Calculated properties

orthorhombic cobalt aluminum oxide Co2AlO4 [Imma], at 300 K; r2SCAN+U; phonon thermal conductivity 43 W/m-K; isotope-pure lattice thermal conductivity (LTC) 43 W/m-K; phonon thermal conductivity κ_ph in grains of size 100 nm 19 W/m-K; thermal diffusivity due to phonons 14 mm²/s; volumetric heat capacity at constant volume 3.00 MJ/(m³ K); heat-capacity-weighted phonon–phonon linewidth in per cent of frequency 0.52
double perovskite LiSm2OsO6, at 600 K; r²SCAN; phonon thermal conductivity 2.0 W/m-K; isotope-pure lattice thermal conductivity (LTC) 2.0 W/m-K; phonon thermal conductivity κ_ph in grains of size 100 nm 1.7 W/m-K; thermal diffusivity due to phonons 0.61 mm²/s; volumetric heat capacity at constant volume 3.27 MJ/(m³ K); heat-capacity-weighted phonon–phonon linewidth in per cent of frequency 7.6
hexagonal tantalum nitride TaN [P-62m], at 600 K; r²SCAN (remark: metallic, and in good metals electrons carry most of the heat; by r2SCAN, their part is 64 W/(m K) at 300 K; the lattice part leaves out scattering by electrons, so may be too high); phonon thermal conductivity 74 W/m-K; isotope-pure lattice thermal conductivity (LTC) 74 W/m-K; phonon thermal conductivity κ_ph in grains of size 100 nm 34 W/m-K; thermal diffusivity due to phonons 22 mm²/s; volumetric heat capacity at constant volume 3.31 MJ/(m³ K); heat-capacity-weighted phonon–phonon linewidth in per cent of frequency 0.37
tetragonal zinc gallium aluminum selenide ZnGaAlSe4 [I-4], at 600 K; r²SCAN; lattice thermal conductivity κ_L in the a direction 4.1 W/m-K; phonon thermal conductivity along b 4.1 W/m-K; κ_L,c 5.1 W/m-K
triclinic potassium tin selenide K2SnSe3 [P-1], at 300 K; r2SCAN+rVV10; lattice thermal conductivity κ_L in the a direction 0.61 W/m-K; phonon thermal conductivity along b 0.59 W/m-K; κ_L,c 0.67 W/m-K
monoclinic strontium copper chloride Sr2CuCl6 [P2_1/c], at 300 K; r2SCAN+rVV10; lattice thermal conductivity κ_L in the a direction 1.0 W/m-K; phonon thermal conductivity along b 0.94 W/m-K; κ_L,c 1.0 W/m-K
monoclinic strontium platinum titanium oxide Sr2PtTiO6 [P2_1/c], at 300 K; r²SCAN; lattice thermal conductivity κ_L in the a direction 3.9 W/m-K; phonon thermal conductivity along b 4.1 W/m-K; κ_L,c 3.2 W/m-K
orthorhombic gadolinium hafnium oxide Gd2HfO5 [Pnma], at 600 K; r²SCAN; lattice thermal conductivity κ_L in the a direction 2.4 W/m-K; phonon thermal conductivity along b 4.6 W/m-K; κ_L,c 2.6 W/m-K